| crystal | case | theory | remark | result |
|---|---|---|---|---|
| missing Si atom near the interface of SiO2 on the polar faces of 4H-SiC | C-coordinated site (CN = 4) in 4H-SiC, d = 3.8 Å from interface 2, (000-1) C face in contact with SiO2 | HSE06 hybrid DFT | one site in one model; the defect moves or rebonds away from this site; this method missed its lab check | ε(+1/0) − E_VBM, a-SiO2 4.39 eV; E_C − E_t (+1/0, a-SiO2) 3.08 eV; Fermi level above the 4H-SiC VBM at which charge states 0 and -1 have equal formation energy 2.14 eV; (0/-1) level below E_C of 4H-SiC 0.99 eV; ε(0/-1) − E_VBM, a-SiO2 4.55 eV; E_C − E_t (0/-1, a-SiO2) 2.92 eV |
| O vacancy near the interface of monoclinic-phase HfO2(001) on an amorphous SiO2 layer | site 3.4 Å inside monoclinic HfO2, counted from interface 1, coordinated to 3 Hf | HSE06 hybrid DFT | one site in one model; a metastable level; this method missed its lab check | ε(-1/-2) − E_VBM, a-SiO2 5.74 eV; E_C − E_t (-1/-2, a-SiO2) 1.74 eV |
| H interstitial near the Si(111) interface with SiO2 | 2.0 Å deep in the amorphous SiO2 measured from interface #2, number of bonds: 1 to O for charge +1 e, 1 to H for charge -1 e | HSE06 hybrid DFT | one site in one model; the defect moves or rebonds away from this site; this method missed its lab check | ε(0/-1) − E_VBM, a-SiO2 4.64 eV; E_C − E_t (0/-1, a-SiO2) 2.84 eV |
| V_N near the SiO2/Si3N4 interface | z = 3.1 Å into a-Si3N4 (z = 0 at interface 1), bonding neighbors: 3 Si | HSE06 hybrid DFT | one site in one model; a metastable level; the glass itself may hold the carrier; this method missed its lab check | ε(+2/+1) − E_VBM, a-SiO2 2.63 eV; E_C − E_t (+2/+1, a-SiO2) 4.84 eV |
| an N vacancy near the interface of SiO2 on the polar faces of GaN | 1.3 Å into the GaN from interface 1, the Ga face, (0001), of GaN against SiO2, at a site bonded to 4 Ga | HSE06 hybrid DFT | one site in one model; one charge is only metastable; the defect moves or rebonds away from this site; includes a wider rearrangement of the stack; this method missed its lab check | ε(-1/-3) − E_VBM, a-SiO2 5.31 eV; E_C − E_t (-1/-3, a-SiO2) 2.16 eV |
| a Ge dangling bond (backed by two Si and one Ge) near the interface of SiO2 on relaxed Si0.5Ge0.5(001) | 1.4 Å into the Si0.5Ge0.5 from interface 1 | HSE06 hybrid DFT | one site in one model; this method failed its lab check on Si and SiC | ε(0/-1) − E_VBM, a-SiO2 4.89 eV; E_C − E_t (0/-1, a-SiO2) 2.58 eV |
| interstitial hydrogen close to the interface of m-ZrO2(001) with amorphous SiO2 | m-ZrO2 side, d = 4.7 Å from interface 1, q = +1: bonded to 1 O, q = -1: bonded to 3 Zr | HSE06 hybrid DFT | one site in one model; a metastable level; the H stays a proton, with its electrons on the stack's own atoms; this method missed its lab check | ε(0/-1) − E_VBM, a-SiO2 3.58 eV; E_C − E_t (0/-1, a-SiO2) 3.89 eV |
| interstitial oxygen near the interface between amorphous SiO2 and the underlying amorphous InGaZnO4 | 1.1 Å from interface 2 in a-InGaZnO4, bonded to 3 In for q = +2 and to 1 Ga + 2 Zn for q = -2 | HSE06 hybrid DFT | one site in one model; the glass itself may hold the carrier; the defect moves or rebonds away from this site; not converged with the cell's size; this method missed its lab check | ε(0/-2) − E_VBM, a-SiO2 3.06 eV; E_C − E_t (0/-2, a-SiO2) 4.41 eV |